Computed values

## clean a-HfO2 surface, tricarbonyl(trimethylenemethane)ruthenium adsorbed on a full inhibitor layer of aniline (bound by aniline → C6H6N* + H*; 1.7 per nm²), less one molecule per cell,, in-plane cell area 1.19 nm²
rev-vdW-DF2//r2SCAN+rVV10 results
remark: not checked against measurements; one patch of a glass that a learned potential made; the reference layer relaxed to a lower form
molecular E_ads, negative for exothermic adsorption: -0.85 eV

## bare Cu(111) slab, reaction AlH3(NMe3) → AlH3* + NMe3* (AlH3(NMe3) = trihydrido(trimethylamine)aluminium) at a full inhibitor layer of butanethiol (bound by BuSH → C4H9S* + ½ H2; 6.1 per nm²), less one molecule per cell,, in-plane cell area 1.48 nm²
r2SCAN+rVV10 results
remark: not checked against measurements; other bonds change too
reaction energy with the products still adsorbed, referenced to the separated reactants: -0.87 eV

## bare W(110) slab, H2 adsorbed on a full inhibitor layer of HCOOH (bound by HCOOH → CHO2* + ½ H2; 7.4 per nm²), in-plane cell area 1.48 nm²
transition-state theory on optB88-vdW//r2SCAN+rVV10 results
remark: r2SCAN+rVV10 missed its lab check on layers' densities and losses
log10(k_des/s⁻¹) for molecular desorption at 250 °C: 13.0
log10(k_des/s⁻¹) for molecular desorption at 350 °C: 13.0
log10(k_des/s⁻¹) for molecular desorption at 450 °C: 13.0

## clean TiN(100) surface, reaction [C4H4N]* + MoO2Cl2 → Cl* + [C4H4N]MoO2Cl* at a full inhibitor layer of pyrrole (bound by pyrrole → C4H4N* + ½ H2; 3.9 per nm²), less one molecule per cell,, in-plane cell area 1.78 nm²
rev-vdW-DF2//r2SCAN+rVV10 results
remark: not checked against measurements; in the adsorbed product the ligand only bridges to the surface
reaction energy with the products still adsorbed, referenced to the separated reactants: -3.12 eV

## OH-terminated α-cristobalite SiO2(101) (single silanols, 4.9 OH/nm²), Mo(CO)6 adsorbed, in-plane cell area 1.63 nm²
HSE06-D3(BJ)//r2SCAN+rVV10 results
remark: not checked against measurements
molecular E_ads, negative for exothermic adsorption: -0.61 eV

## bare Ru(0001), reaction [C3H4F3S]* + Ru(EtCp)2 → EtCp* + [C3H4F3S]Ru(EtCp) (Ru(EtCp)2 = bis(ethylcyclopentadienyl)ruthenium) at a full inhibitor layer of CF3C2H4SH (bound by CF3C2H4SH → C3H4SF3* + ½ H2; 5.7 per nm²), 1.57 nm² cell
rev-vdW-DF2//r2SCAN+rVV10 results
remark: not checked against measurements; an inhibitor lifts off the surface, over an unknown barrier; includes a rearrangement of the surface; its electronic state is in doubt; the top may be a constrained point on the way into the layer
saddle-point energy relative to the isolated reactants: 7.22 eV

## hydroxylated monoclinic ZrO2(-111), with 4.5 bridging OH per nm², reaction Ru(C6H6)(chd) → Ru(C6H6)* + chd (Ru(C6H6)(chd) = (benzene)(1,3-cyclohexadiene)ruthenium), 1.33 nm² cell, gas at 10 Pa
transition-state theory on optB88-vdW//r2SCAN+rVV10 results
remark: not checked against measurements
Arrhenius-form activation energy for release of the gaseous product from the surface at 250 °C: 0.59 eV
log10 k in s⁻¹ for the product desorption step at 250 °C: 10.9

## amorphous Si3N4 with 4.3 NH2 and 4.3 NH per nm², carrying the product of N-H* + Ru(acac)3 → N-Ru(acac)2* + Hacac, reaction Ru(acac)2* + H2 → RuH(acac)* + Hacac, 10 Pa gas pressure, 2.33 nm² cell
transition-state theory on optB88-vdW//r2SCAN+rVV10 results
remark: not checked against measurements; a higher saddle may lie on the way; an approximate top, which may be no true saddle; its edge-sharing tetrahedra may be unusually reactive; one patch of a glass that a learned potential made; the slab has a lower form
log10(r_net / s⁻¹) per site at 150 °C, competing reactions neglected: -16.4
log10(r_net / s⁻¹) per site at 250 °C, competing reactions neglected: -11.8
log10(r_net / s⁻¹) per site at 350 °C, competing reactions neglected: -8.6
log10(r_net / s⁻¹) per site at 450 °C, competing reactions neglected: -6.5

## non-crystalline Al2O3 with an areal fluorine density of 7.2 atoms nm⁻², reaction HfCl4 → HfCl3* + Cl* at a full inhibitor layer of aniline (bound by aniline → aniline*; 0.9 per nm²), in-plane cell area 1.11 nm²
optB88-vdW//r2SCAN+rVV10 results
remark: not checked against measurements; in the adsorbed product the ligand only bridges to the surface; one patch of a glass that a learned potential made; the slab has a lower form
reaction energy with the products still adsorbed, referenced to the separated reactants: -1.29 eV

## hexagonal-phase La2O3(0001) hydroxylated to 10.0 OH groups/nm², reaction [C6H6N]* + Ru(EtCp)2 → EtCp* + [C6H6N]Ru(EtCp) (Ru(EtCp)2 = bis(ethylcyclopentadienyl)ruthenium) at a full inhibitor layer of aniline (bound by aniline + OH* → C6H6N* + H2O; 3.3 per nm²), less one molecule per cell,, in-plane cell area 1.20 nm²
ωB97M-V//r2SCAN+rVV10 results
remark: not checked against measurements; the slab has a lower form; the surface has many forms, and lower ones may exist
reaction energy from the separated reactants to the separated products: 3.14 eV

## bare Mo(110) slab, reaction CoCp(CO)2 → C7H4CoO2* + H* (by C-H scission; CoCp(CO)2 = dicarbonyl(cyclopentadienyl)cobalt), 10 Pa gas pressure, 1.12 nm² cell
transition-state theory on r2SCAN+rVV10 results
remark: this method missed its lab check on sticking probabilities; a structure isn't fully relaxed; assumes that the H is carried off; the adsorbed molecule has a nearly broken bond; with estimated vibrations
log10(r_net / s⁻¹) per site at 150 °C, competing reactions neglected: 4.2
log10(r_net / s⁻¹) per site at 250 °C, competing reactions neglected: 4.2
log10(r_net / s⁻¹) per site at 350 °C, competing reactions neglected: 4.2
log10(r_net / s⁻¹) per site at 450 °C, competing reactions neglected: 4.2